First-principles data

We ran GGA-PBE on LiTi5Sn3 in Cmcm and found that its mean atomic volume is 18 Å^3/atom. When Pt4KP in No. 12 is calculated with r²SCAN, the mean atomic volume is 20 Å^3/atom. We ran GGA-PBE on Ti2LaSi2 in No. 139 and found that its mean atomic volume is 20 Å^3/atom. When Nb6Al2O11 in No. 164 is calculated with GGA-PBE, the mean atomic volume is 12 Å^3/atom. When RuAgRb2Br6 in No. 164 is calculated with r²SCAN, the mean atomic volume is 33 Å^3/atom. When EuPdGa2 in Cmcm is calculated with r²SCAN, the mean atomic volume is 20 Å^3/atom. When InAsO4 in No. 63 is calculated with r2SCANh, the mean atomic volume is 13 Å^3/atom. We ran r²SCAN on KInC2N4 in No. 15 and found that its mean atomic volume is 15 Å^3/atom. When Ni8Rb9O17 in No. 44 is calculated with r2SCAN+U, the mean atomic volume is 20 Å^3/atom. When LiLuS2 in R-3m is calculated with GGA-PBE, the mean atomic volume is 20 Å^3/atom. We ran optB86b-vdW on LiHCl2 in No. 58 and found that its mean atomic volume is 16 Å^3/atom. We ran GGA-PBEsol on PtIr6B3 in No. 187 and found that its mean atomic volume is 12 Å^3/atom. When ZnAgKTe2 in No. 119 is calculated with r2SCAN+rVV10, the mean atomic volume is 29 Å^3/atom. We ran r²SCAN on Pt2FeLi in No. 123 and found that its mean atomic volume is 13 Å^3/atom. When VScY2O6 in No. 14 is calculated with GGA-PBE, the mean atomic volume is 12 Å^3/atom. We ran r2SCAN+U on V3O4 in No. 141 and found that its mean atomic volume is 11 Å^3/atom.